Computed values

[r2SCAN+rVV10] K3La2CeS6 (potassium lanthanum cerium sulfide) (C2/m): fully spin-polarised energy range at the top of the valence band = 2.04 eV, E_CBM(opposite spin) − E_CBM = 0.05 eV